Computed values

MS-PBEl run on cobalt monoboride (CoB) (space group #194), fixed IrB cell (remark: doubtful) finished: magnetic moment per atom = 0.00 μ_B/atom
r2SCAN+D4 run on AlCuSSe (space group #6) finished: average high-frequency dielectric constant = 4.757, directionally averaged long-wavelength refractive index = 2.181
GW (G0W0 from r2SCAN) run on KLi4CuO2Se (space group P4/mmm) finished: calculated bandgap energy = 3.76 eV
Stillinger-Weber (force field) run on CdHgTe7Zn5 (space group #160) finished: elastic tensor component C44 = 16.23 GPa, isotropic Poisson ratio (VRH) = 0.327, polycrystalline P-wave velocity = 3.523 km s⁻¹, polycrystalline shear wave velocity = 1.786 km s⁻¹, Debye temperature from elastic constants = 192.2 K